Computed values

Compound	Symmetry	Method	6d orbital population per Ac atom (occupied states)	Occupied Ac 6d band centre relative to the VBM [eV]	5f orbital population per Ac atom (occupied states)	Occupied Ac 5f band centre relative to the VBM [eV]	5d orbital population per Ta atom (occupied states)	Occupied Ta 5d band centre relative to the VBM [eV]
Ta$_2$Ac$_2$O$_7$Cl$_2$	C2/m, no. 12	DFT-r2SCAN	1.1	-2.43	0.4	-1.91	2.3	-3.51